First-principles data

- Bi2O3 [No. 206]: r2SCAN formation enthalpy -1.17 eV/atom [experiment: Bi2O3 (monoclinic, P21/c): formation enthalpy -574 kJ/mol (298 K)]
- ScTa2CN2 [No. 166]: revTPSS formation enthalpy -1.35 eV/atom
- NbV3O10 [No. 115]: r2SCAN+rVV10 formation enthalpy -2.52 eV/atom
- Cs2Rb3KTa2O8 [No. 146]: r2SCAN formation enthalpy -2.40 eV/atom
- MoSi2 [No. 70]: r2SCAN formation enthalpy -0.38 eV/atom [experiment: MoSi2 (phase not stated): formation enthalpy -31.4 kcal/mol (298 K, listed as formation energy)]
- BaSn2TeSe2 [No. 164]: r2SCAN+rVV10 formation enthalpy -0.99 eV/atom
- Ho7FeNi8Sb8 [No. 216]: r2SCAN formation enthalpy -0.87 eV/atom
- BiTaSe2 [No. 187]: r2SCAN+rVV10 formation enthalpy -0.67 eV/atom
- NaC6 [No. 10]: r2SCAN formation enthalpy 0.03 eV/atom
- NdCu2Ga2 [I4/mmm]: r2SCAN formation enthalpy -0.49 eV/atom
- Pr23Os7Tl4 [No. 186]: PBEsol formation enthalpy -0.13 eV/atom
- ZnGeTe2 [No. 160]: HSE06 formation enthalpy -0.22 eV/atom
- TlCuCd2Sb2Se6 [No. 121]: r2SCAN formation enthalpy -0.46 eV/atom